HSE06 on r²SCAN geometries gives a Zn atom (bonded to 4 O; 3.44 Å from the defect) at interstitial H (charge +1; as a hydroxyl; nearest metals Zn at 2.5 Å, In at 2.6 Å, In at 2.9 Å, In at 3.1 Å and Ga at 3.2 Å) in amorphous In-Ga-Zn oxide (In:Ga:Zn = 4:2:3) (remark: such values missed their lab check; a learned potential made the glass) a ⁶⁷Zn quadrupole coupling constant (C_Q) of -15.2 MHz.
LAK on r²SCAN geometries predicts that a Zn atom (bonded to 4 O; 2.42 Å from the defect) (the higher in coupling of 2 such) at interstitial H (charge +1; as a hydroxyl; nearest metals In at 2.3 Å, Zn at 2.4 Å, Zn at 2.4 Å, Ga at 2.7 Å and In at 2.8 Å) in amorphous InGaZnO4 quenched at 3 K/ps (remark: such values missed their lab check; a learned potential made the glass; includes a lasting rearrangement of the glass) has a ⁶⁷Zn quadrupole coupling constant (C_Q) of 20.6 MHz.
HSE06 on r²SCAN geometries gives a Zn atom (bonded to 4 O; 3.58 Å from the defect) at interstitial H (charge -1; as H on metal; nearest metals Zn at 1.6 Å, In at 2.0 Å, Zn at 2.3 Å, Zn at 2.8 Å and In at 3.3 Å) in a-In-Zn-O (cation ratio In:Zn = 1:2) (remark: such values missed their lab check; a learned potential made the glass; usually not the lowest form at this charge) a ⁶⁷Zn quadrupole coupling constant (C_Q) of 23.8 MHz.
r²SCAN gives a Zn atom (bonded to 4 O at 1.92 to 2.03 Å) in amorphous In-Ga-Zn oxide (In:Ga:Zn = 5:1:6) (defect-free, quenched sample 2) (remark: such values missed their lab check; a learned potential made the glass) a ⁶⁷Zn quadrupole coupling constant (C_Q) of 27.0 MHz and an EFG asymmetry parameter η of 0.70.